Simulation summary

| Compound | Space group | Theory | Remark | Energy of mixing ΔE_mix (reference states: Co₃CuAl₂ and Co₃RuAl₂, both in space group P4mm) [meV/atom] |
|---|---|---|---|---|
| Co₆CuRuAl₄ | I4mm, tetragonal | PET-OMat-S (machine-learned potential) | doubtful: the cell and its end members may not have kept one structure | 16.99 |